Simulation summary

## InHf5N4 (C2/m)
DFT-r2SCAN results
formation energy: -1.02 eV per atom

## TaW2S4Se2, substitutional vanadium impurity at the Ta site in a sheet, sublattice concentration 1/5
DFT-HSE06 results
DOS spin polarization near EF: -4.02 %
maximum local spin moment: 1.169 μ_B

## Ga4AlN2As3 (R3m), (11-20) surface, 5.5 Å film
DFT-PBEsol results
VBM depth below vacuum: 5.08 eV

## Hg3PbTe4 (Pm-3m)
DFT-r2SCAN results
remark: doubtful: the cell and its end members may not have kept one structure
ΔE_mix vs. Fm-3m PbTe and Fm-3m HgTe: 38.91 meV per atom

## Ca4AuSnN2(010) surface (Amm2), thickness t = 5.2 Å
DFT-HSE06 results
remark: doubtful: it includes the strain energy of another functional's geometry
E_surf: 1.17 J m⁻²

## Nb4Mo2Si3Ge (Amm2)
DFT-r2SCAN results
mean bond length at the Ge site for 9-fold coordination: 2.642 angstrom

## HfRe2S3Se2Te (Cm)
rev-vdW-DF2 results
reciprocal of the direction-averaged inverse hole effective mass: 1.569 m_e

## Sr2Pd2Al (Fdd2), (100) surface, 5.1 Å film
DFT-PBEsol results
calculated band-gap energy: 0.00 eV

## W2IrRh, film, in (110) orientation,, thickness of about 8 Å, with substitution of the outermost Rh by Ni
DFT-PBEsol results
mean nearest-neighbour distance: 2.590 angstrom
thickness d from the bottommost to the topmost atom: 5.610 angstrom
nearest-neighbour distance from a substitution site to the rest of the slab: 2.538 angstrom

## Co2PdSi2(100) surface (P4/mbm), thickness t = 6.6 Å
vdW-DF-C09 results
work function: 4.78 eV

## Li2SiS3 (Cc)
DFT-HSE06 results
average volume per atom: 19.4 A^3/atom

## RhPtCu2 (P4/mmm), neutral Pt vacancy defect (Vac_Pt), simulation box of 32 atoms
DFT-PBEsol results
density of states N(E) averaged over approximately EF ± 0.4 eV: 1.332 states/eV per atom

## Cs2KRbTe6 (Cm)
DFT (LDA) results
remark: doubtful: it includes the strain energy of another functional's geometry
formation energy: -0.70 eV per atom

## ZrTi4NbN6 (P3m1), neutral Nb vacancy defect (Vac_Nb), simulation box of 48 atoms
DFT-PBEsol results
density of states N(E) averaged over approximately EF ± 0.4 eV: 0.386 states/eV per atom

## Rb4OBr2(100) surface (I4/mmm), thickness t = 8.1 Å
WC results
VBM depth below vacuum: 2.30 eV

## CoS2O6F2 (P-3)
rVV10 results
electron band mass: 7.97 m_e

## CoPt2Ni2Si4(11-20) surface (P3m1), thickness t = 7.8 Å
BEEF-vdW results
density of states N(E) averaged over approximately EF ± 0.2 eV: 0.646 states/eV per atom

## BaCuCoF6 (C2), (100) surface, 11.2 Å film
DFT-PBEsol results
VBM depth below vacuum: 5.54 eV

## Ti2OsRu3Si2 (Pn-3m)
PET-OMAD-S (machine-learned potential) results
formation energy: -0.86 eV per atom

## Sc2Se3(010) surface (Fddd), thickness t = 5.4 Å
PET-OMAD-S (machine-learned potential) results
E_surf: 0.46 J m⁻²

## ordered InP0.25As0.75(010) surface (Pmn21), thickness t = 17.1 Å
DFT-r2SCAN results
CBM depth below vacuum: 4.25 eV

## Cd8O2Se5S (P1)
DFT-HSE06 results
ΔE_mix vs. Pmn21 Cd4OS3 and Pmn21 Cd4OSe3: 0.351 meV per atom

## HfV8Mo3 (P3m1)
PET-OMat-S (machine-learned potential) results
bulk modulus K: 184 GPa

## Sc3RuGa3Ge2 (P31m), substitutional Lu impurity at the Sc site (Lu_Sc), sublattice concentration 1/9
DFT-HSE06 results
density of states N(E) averaged over approximately EF ± 0.4 eV: 0.182 states/eV per atom

## BaMgAu2Al2 (P-3m1)
DFT-PBEsol results
formation energy: -0.58 eV per atom

## TlHfS2Cl (P21/m)
DFT-PBEsol results
remark: without LO-TO splitting
highest Γ-point phonon frequency: 328 cm⁻¹

## Pd2PtGe2 (Cmc21)
DFT-r2SCAN results
density of states N(E) averaged over approximately EF ± 0.2 eV: 0.326 states/eV per atom

## Zn2SiGeP3Sb (P1)
PET-OMat-S (machine-learned potential) results
formation energy: -0.16 eV per atom

## ordered PtS0.75Te1.25 (P3m1), neutral Pt vacancy defect (Vac_Pt) (site 4 of 4), 36-atom cell, chemical potentials of the pure elements
optB88-vdW results
remark: doubtful: it includes the strain energy of another functional's geometry
energy of formation: 3.17 eV

## Sc2GaAl2N5 (R-3m), In substituting for Ga, 1 in 4
DFT-r2SCAN results
unit-cell edge length a: 3.048 angstrom
c-axis length: 36.95 angstrom
average distance from the dopant site to its 6 nearest neighbors: 2.210 angstrom
change in cell volume per atom: 1.818 %

## B-type Gd2O3, substitutional Ba impurity at the Gd site (Ba_Gd) (site 2 of 3), sublattice concentration 1/12
DFT-r2SCAN results
total magnetization of the cell: 76 μ_B
maximum local spin moment: 6.917 μ_B

## Ti2Nb2Ge7Si (C2), neutral Nb vacancy (next to 8 Ge and 2 Si), 24-atom cell, from the pure elements
optB86b-vdW results
remark: doubtful: it includes the strain energy of another functional's geometry
energy of formation: 2.44 eV